With PBEsol, we obtain for tin at the antimony position (Sn(Sb)) in TiHfSb (P4/nmm) (on 1 of 8 sublattice sites) a ΔE_sub of 0.4 eV.